First-principles data

DFT (r2SCAN) gives a normal Hf-O bond at the orthorhombic Hf0.5Zr0.5O2(100)/amorphous SiO2 interface (0.2 Å into the orthorhombic Hf0.5Zr0.5O2 from interface 1, total charge 0, reaction: among the atoms of Hf-O + HF, a step that breaks Zr-O, Hf-O, Hf-O, Hf-O, Si-O and F-H and forms Zr-O, Hf-O, Hf-O, Si-F and O-H) (remark: one path at one site in one model; a more direct path may be much lower; an end point may not be fully relaxed; not checked against measurements) a ΔE‡ (forward) of 1.47 eV.

HISS predicts that the Ti_Si defect near the polar-face SiO2/4H-SiC interface (in 4H-SiC at a depth of 1.3 Å from its C-face (000-1) interface with SiO2 (no. 2), 4 C in the site's first shell) (remark: one site in one model; includes a wider rearrangement of the stack; not converged with the cell's size; its depth differs with its charge) has an effective correlation energy U_eff at charge state -2 of 1.45 eV.

HSE06-D3(BJ)//r2SCAN+rVV10 with a ωB97M-V cluster correction gives the etch step (*Ge)2(*GeH)Si(OH) + H2O(g) → (*Ge)(*GeH)Si(OH)2 + *GeH (H2O breaking the Si-Ge back bond) on (100)-oriented Si0.5Ge0.5 with every surface dimer passivated as Si–OH and Ge–H, on alternate sides of the dimer row (fourfold-coordinated Si, initially 1.66 Å from O and 2.38/2.39/2.46 Å from its Ge neighbors, 2.39 Å bond dissociates, 1.22 nm² simulation cell) (remark: not checked against measurements; one random arrangement of the alloy) an energy of adsorption before reaction (negative = favourable) of -0.61 eV and a reaction energy ΔE_r (product relative to isolated reactants) of -0.45 eV.

RPBE//r2SCAN+rVV10 gives the reaction F* + H* → HF(g) (recombinative desorption) at the two atoms of one dimer (Ge-F and Ge-H) on otherwise chlorine-covered germanium (001)-(2×1) surface (A = 2.56 nm² per surface cell) (remark: not checked against measurements) a reaction energy including product desorption of 0.98 eV, a ΔE_rxn (adsorbed products, before desorption) of 0.70 eV and a desorption energy of the volatile product of 0.28 eV.

DFT (r2SCAN) gives Zn-doped 3C-SiC (F-43m) with 6.25% of the Si sites substituted (3.0×10²¹ cm⁻³) (neutral dopants in a periodic supercell, undoped r2SCAN lattice parameters) (remark: not checked against measurements) a mean lattice strain Δa/a on cell relaxation of 0.467 %, a linear lattice strain per unit dopant concentration of 1.55 Å³ and a theoretical band gap change due to dopant-induced lattice strain alone of 0.009 eV.

r2SCAN+rVV10 gives a wurtzite Al0.67Sc0.33N(0001) film sandwiched between two Mo(110) electrodes under short-circuit boundary conditions (8 cation planes thick, ordered alloy with zigzag chains of the rarer cation, bcc Mo strained to fit the film, abrupt single-domain model, with W in place of the metal of the electrode's first plane at its top interface, polarized away from the top interface) (remark: not checked against measurements) an out-of-plane polarization at the film center normalized to the bulk value of 103 %.

rev-vdW-DF2 predicts that the F adatom on Cl-precovered, Si-terminated TaSi2(10-12) (3.9 Cl/nm²) (in-plane cell area 1.53 nm²) has a minimum adsorbate–surface F–Si distance of 1.63 Å.

HSE06 on r2SCAN geometries gives an In atom (bonded to 5 O and 1 H; to 6 O without the defect; 2.20 Å from the defect) at an O vacancy holding one H (charge +1; as H on metal; the missing O was bonded to 3 In; nearest metals In at 2.0 Å, In at 2.3 Å, In at 2.3 Å, Zn at 3.0 Å and In at 3.4 Å) in amorphous InZnO_x (In/Zn = 5/1) (remark: such values missed their lab check, which had only other elements; a learned potential made the glass) a ¹¹⁵In NMR quadrupolar coupling parameter C_Q of -347 MHz.

r2SCAN on HSE06 geometries gives the La_Al–Zr_Al pair in sapphire (Al2O3) (charge 0, spin 1/2, about C3 symmetry, nucleus: O with 4 Al at 1.85 to 1.99 Å, 3.47 Å from the atom with the most spin, mean of 3 alike) (remark: in a test radical the isotropic part was over 25% off the all-electron value) an a_iso(¹⁷O) of -1.78 MHz and an anisotropic ¹⁷O hyperfine coupling constant b (A∥ = a + 2b) of -0.50 MHz.

ωB97M-V/SMD//B3LYP-D4 predicts that H3PO4 attack on the Si-O bond of Si((CH2)3NH2)(OH)2-OSiH3 in water (cluster model of a low-k dielectric or a silane monolayer) (3 additional explicit water molecules, 1 M etchant, associative mechanism) (remark: this method missed its lab check) has a reactant complex (RC) electronic energy relative to infinitely separated reactants of -104.8 kJ mol⁻¹, a ΔE‡_el (separated reactants → TS1, Si-O bond formation) of -65.9 kJ mol⁻¹, an E_elec rel. to isolated reactants (INT, adduct) of -72.3 kJ mol⁻¹, a ΔE(TS2, Si–O cleavage + H transfer) vs. separated reactants of -46.2 kJ mol⁻¹ and an electronic energy of the product complex relative to the isolated reactants of -103.2 kJ mol⁻¹.

r2SCAN+rVV10//rev-vdW-DF2 gives the Si2H6* + Cl* → SiH3SiH2* + HCl* step on the (0001) surface of Ti5Si3 with mixed Si/Ti termination (remark: not checked against measurements; run without spin, with rev-vdW-DF2's change with spin added; the program warned about an electronic state) a ΔE_rxn (species adsorbed separately) of 2.37 eV.

rev-vdW-DF2 gives F incorporated interstitially just under the mixed Ni–Si termination of NiSi(010) (lattice parameters b < a < c, adsorbed F at 5.2 atoms/nm² (3 per cell), the weakest-bound one placed in its lowest-energy site 2.15 to 4.3 Å deep, others left on the surface) a lowest of the three vibrational frequencies of F (host atoms fixed) of 192 cm-1, a middle of the three vibrational frequencies of F (host atoms fixed) of 280 cm-1 and a frequency ν of the stiffest of the three localized F modes with the host held fixed of 507 cm-1.

ωB97M-V/SMD//B3LYP-D4 with 12 explicit outer waters predicts that [Hg(H2O)6]²⁺ + C6H5N3 ⇌ [Hg(C6H5N3)(H2O)5]²⁺ + H2O in water (ligand, in any protonation state: benzotriazole) (remark: this method missed its lab check; the method's mean absolute error on like measurements is 2.5 log units) has a log stability constant (log₁₀ K) at 25 °C of 4.6 and a standard Gibbs free energy change for the reaction at 25 °C of -26.2 kJ mol⁻¹.

HSE06 ΔSCF on r2SCAN geometries gives the Ta_Hf–Y_Zr pair in ordered Hf0.5Zr0.5O2 [Pc] (polar orthorhombic phase, Hf and Zr in alternate (001) planes, charge 0, atom: Y with 8 O at 2.19 to 3.05 Å, part of the defect) (remark: such values missed their lab check, which had only other elements) an Y 3d core-level binding energy shift relative to substitutional Y on the Hf site in charge state -1 of 0.27 eV.

RPBE+D4 predicts that O diffusion along the coincidence interface of Ir(111) with two sheets of graphene (coincidence lattice of 13:16 surface meshes, azimuthal rotation 13.9°, graphene strained by -0.5% and -0.5%) (remark: the same calculation in r2SCAN missed its lab check; an idealized interface) has a diffusion barrier of interstitial O along [-101] of 0.76 eV and a diffusion barrier of interstitial O along [1-21] of 0.76 eV.

rev-vdW-DF2 with HSE06 band edges gives P_Zn in ordered Mg0.5Zn0.5Se [P-4m2] (ordered structure, atoms exchanged with the bulk elements) (remark: not checked against measurements) a formation energy for E_F in the middle of the band gap of 2.97 eV and a thermodynamically stable charge state at E_F = E_VBM + E_g/2 of 1 e.